PrCsS2 (R-3m) / PBEsol / net magnetization 0.50 μB/atom
Ti2C (P-3m1) / HSE06 / mean density of states in a window of roughly ±0.2 eV centred on EF 0.429 states/eV per atom / Fermi-surface average of vF 3.923 10⁵ m/s / arithmetic mean of the Voigt and Reuss shear moduli 75.26 GPa / VRH-averaged elastic modulus E 194.2 GPa / elastic constant C11 391.8 GPa / elastic constant C12 72.60 GPa
GaInLi2Te4 (I-42m) / r2SCAN / E_form -0.76 eV per atom
RuO4 (C2/c), (001) plane strained biaxially by +2%, remaining dimensions unchanged / GW (G0W0@PBEsol) / calculated E_gap 4.92 eV
Mn2HfP2 (I4/mmm) / PBEsol / elastic constant C33 358.2 GPa / elastic constant C44 112.4 GPa / Poisson's ratio (Voigt–Reuss–Hill average) 0.293 / vL (polycrystal) 6.333 km s⁻¹ / isotropic aggregate VS 3.429 km s⁻¹ / elastic Debye temperature θD 487.7 K
C4H16Cl6N2Pt (Immm), external pressure of 2 GPa / HSE06+D3 / volume per atom 11.5 Å³/atom
Cu2CaTe2 (P-3m1) / v2-sregTM / electron band mass 0.43 m_e
WTeO6 (Cmmm) / PBE0@PBE / calculated E_gap 3.57 eV
SnSeTe, sheet / r2SCAN+rVV10 (remark: doubtful: two programs disagree under rev-vdW-DF2) / mean density of states in a window of roughly ±0.2 eV centred on EF 0.189 states/eV per atom
Ti2WTaC4 (C2/m) / HSE06 / E_form -0.72 eV per atom
NiCo3Ir (Imm2), (010)-plane biaxial strain: +2% / HSE06 / calculated E_gap 0.00 eV
A15 AuV3 (Pm-3n), ε = +1% along [001], all other strain components zero / r2SCAN / mean density of states in a window of roughly ±0.2 eV centred on EF 1.603 states/eV per atom / energy relative to the unstrained structure 1.561 meV per atom / uniaxial tensile stress (negative in compression) 3.777 GPa
Hg7Al (Fm-3m) / HSE06 / volume per atom 24.1 Å³/atom
FeSrBa2O6 (Fm-3m) / r2SCAN / volume per atom 15.0 Å³/atom
MoIrAu (P21/m) / LDA / mean density of states in a window of roughly ±0.2 eV centred on EF 0.654 states/eV per atom
Pd4FeV (Cmmm), constrained to the NbFePd4 lattice / r2SCAN (remark: doubtful) / net magnetization 0.00 μB/atom